Simulation summary

r2SCAN molecular dynamics predicts that one impact of a neutral 50 eV Ar atom on (100)-oriented Si₀.₅Ge₀.₅ (2×1 surface reconstruction, termination of 1 Cl/dimer atom) (normally incident, aimed 1.58 Å from Cl at height 1.9 Å and 1.82 Å from Si at depth 2.5 Å, substrate temperature 0 K, depths relative to the highest substrate atom, negative above it) (remark: one trajectory, not a mean) has a projectile's kinetic energy 0.8 fs into the simulation of 50.02 eV, a projectile's kinetic energy 5 fs into the simulation of 49.97 eV, a projectile's kinetic energy 9.2 fs into the simulation of 49.36 eV, a projectile's kinetic energy 13.5 fs into the simulation of 46.62 eV, a projectile's kinetic energy 17.9 fs into the simulation of 40.99 eV and a projectile's kinetic energy 22.6 fs into the simulation of 37.76 eV.